Q: What does r2SCAN+U give for As2Co2O8Sr (R-3, no. 148)?
A: The n-type DOS effective mass is 0.25 m₀, the Nc at 300 K is 3.2e+18 per cm³, the spacing of the two lowest conduction bands in the spin channel of the CBM is 2.02 eV, the spin splitting between the conduction band edges is 0.19 eV, the hole effective mass is 16 m₀ and the valence band DOS mass is 16 m₀.

Task: estimate the r2SCAN meta-GGA result for F6SnTi (Fm-3m, no. 225).
Answer: n-type DOS effective mass 26 m₀, Nc at 300 K 3.3e+21 per cm³, E_CB2 − E_CB1 0.00 eV, hole effective mass 0.74 m₀, valence band DOS mass 1.8 m₀ and effective density of states at the valence band edge at 300 K 6.2e+19 per cm³

Task: estimate the r2SCAN+rVV10 result for XeF3 (P21/c).
Answer: n-type DOS effective mass 3.4 m₀, Nc at 300 K 1.6e+20 per cm³, E_CB2 − E_CB1 0.00 eV, hole effective mass 13 m₀, valence band DOS mass 17 m₀ and effective density of states at the valence band edge at 300 K 1.8e+21 per cm³

Q: What does r2SCAN meta-GGA give for Ca2ZnGe2O7 (P-421m)?
A: The n-type DOS effective mass is 0.42 m₀, the Nc at 300 K is 6.8e+18 per cm³, the E_CB2 − E_CB1 is 1.96 eV, the hole effective mass is 3.3 m₀, the valence band DOS mass is 7.9 m₀ and the effective density of states at the valence band edge at 300 K is 5.6e+20 per cm³.

Task: estimate the r2SCAN meta-GGA result for CoGeOSe (Pca21, no. 29).
Answer: n-type DOS effective mass 4.2 m₀, Nc at 300 K 2.2e+20 per cm³, spacing of the two lowest conduction bands in the spin channel of the CBM 0.09 eV, hole effective mass 2.2 m₀, valence band DOS mass 3.3 m₀ and effective density of states at the valence band edge at 300 K 1.5e+20 per cm³

Q: What does r2SCAN meta-GGA give for HINa2O4 (Pmn21, no. 31)?
A: The n-type DOS effective mass is 6.5 m₀, the Nc at 300 K is 4.2e+20 per cm³, the E_CB2 − E_CB1 is 0.00 eV, the hole effective mass is 4.4 m₀, the valence band DOS mass is 12 m₀ and the effective density of states at the valence band edge at 300 K is 1.1e+21 per cm³.

Q: What does r2SCAN+rVV10 give for AgBaS3Y (P21/m, no. 11)?
A: The n-type DOS effective mass is 0.62 m₀, the Nc at 300 K is 1.2e+19 per cm³, the E_CB2 − E_CB1 is 0.42 eV, the hole effective mass is 1.2 m₀, the valence band DOS mass is 1.9 m₀ and the effective density of states at the valence band edge at 300 K is 6.8e+19 per cm³.

Task: estimate the r2SCAN meta-GGA result for SrBON (P21/c).
Answer: n-type DOS effective mass 0.66 m₀, Nc at 300 K 1.3e+19 per cm³, E_CB2 − E_CB1 0.51 eV, hole effective mass 8.1 m₀, valence band DOS mass 9.0 m₀ and effective density of states at the valence band edge at 300 K 6.7e+20 per cm³

Q: What does r2SCAN meta-GGA give for Al2BiGaO6 (C2/c, no. 15)?
A: The n-type DOS effective mass is 3.3 m₀, the Nc at 300 K is 1.5e+20 per cm³, the E_CB2 − E_CB1 is 0.81 eV, the hole effective mass is 3.9 m₀, the valence band DOS mass is 6.6 m₀ and the effective density of states at the valence band edge at 300 K is 4.3e+20 per cm³.

Q: What does r2SCAN+rVV10 give for KRbSSe2Si (C2/m, no. 12)?
A: The n-type DOS effective mass is 1.0 m₀, the Nc at 300 K is 2.7e+19 per cm³, the E_CB2 − E_CB1 is 0.70 eV, the hole effective mass is 3.2 m₀, the valence band DOS mass is 5.4 m₀ and the effective density of states at the valence band edge at 300 K is 3.1e+20 per cm³.

Q: What does r2SCAN meta-GGA give for Bi2Co2NbSc (Pmn21, no. 31)?
A: The n-type DOS effective mass is 2.8 m₀, the Nc at 300 K is 1.2e+20 per cm³, the E_CB2 − E_CB1 is 0.00 eV, the hole effective mass is 1.0 m₀, the valence band DOS mass is 1.7 m₀ and the effective density of states at the valence band edge at 300 K is 5.6e+19 per cm³.

Q: What does r2SCAN+U give for CsF6HgNi (Imma, no. 74)?
A: The n-type DOS effective mass is 4.7 m₀, the Nc at 300 K is 2.6e+20 per cm³, the spacing of the two lowest conduction bands in the spin channel of the CBM is 0.21 eV, the hole effective mass is 3.4 m₀, the valence band DOS mass is 6.6 m₀ and the effective density of states at the valence band edge at 300 K is 4.3e+20 per cm³.

Task: estimate the r2SCAN+U result for CrIn2MnO6 (P1, no. 1).
Answer: n-type DOS effective mass 3.9 m₀, Nc at 300 K 1.9e+20 per cm³, spacing of the two lowest conduction bands in the spin channel of the CBM 0.94 eV, hole effective mass 3.4 m₀, valence band DOS mass 4.3 m₀ and effective density of states at the valence band edge at 300 K 2.2e+20 per cm³

Task: estimate the r2SCAN+rVV10 result for GaHoI6Rb2 (R-3, no. 148).
Answer: n-type DOS effective mass 1.6 m₀, Nc at 300 K 5.1e+19 per cm³, E_CB2 − E_CB1 0.23 eV, hole effective mass 1.2 m₀, valence band DOS mass 2.9 m₀ and effective density of states at the valence band edge at 300 K 1.2e+20 per cm³

Q: What does r2SCAN+rVV10 give for C10H8MnO6 (C2/c, no. 15)?
A: The n-type DOS effective mass is 8.3 m₀, the Nc at 300 K is 6e+20 per cm³, the spacing of the two lowest conduction bands in the spin channel of the CBM is 0.02 eV, the valence band DOS mass is 16 m₀, the effective density of states at the valence band edge at 300 K is 1.6e+21 per cm³ and the ΔE to next VB (same spin) is 0.20 eV.

Q: What does r2SCAN meta-GGA give for Na4Ga2S5 (P21/c)?
A: The n-type DOS effective mass is 0.32 m₀, the Nc at 300 K is 4.5e+18 per cm³, the E_CB2 − E_CB1 is 0.20 eV, the hole effective mass is 1.6 m₀, the valence band DOS mass is 1.9 m₀ and the effective density of states at the valence band edge at 300 K is 6.7e+19 per cm³.